DFT results

Q: What does DFT-PBEsol give for the K2YO6I (110) surface [Fm-3m] (8.7 Å slab)?
A: The surface energy is 1.19 J/m2.

Q: What does DFT-HSE06 give for the neutral B_i defect in Ba3Ti2InO9 [P-3m1] (pure-element reservoirs, 30-atom supercell) (remark: doubtful: it includes the strain energy of another functional's geometry)?
A: The formation energy is -4.64 eV.